First-principles data

tetragonal La2Ru3RhGe4 (P-4m2), neutral lanthanum vacancy (V_{La}), 30-atom supercell, elemental reference states / r²SCAN+SOC (remark: doubtful: it includes the strain energy of another functional's geometry) / formation energy: 4.7 eV
rhombohedral Zr3TaS8 (R-3m), ultrathin sheet, thickness of 2 layers / r²SCAN+D3(BJ) / cleavage energy: 0.4 J/m²
Ti3W4, (0001)-cut slab, ≈13-Å-thick layer, film plane {111} in the underlying cubic frame, outermost W exchanged for Ta / MS-PBEl / work function: 3.7 eV
ZrSe3 (P21/m) / rSCAN / computed widest gap near the Fermi level: 0.599 eV / computed gap between filled and empty levels: 0.599 eV [expt.: optical gap 1.25 eV (ZrSe3 type)]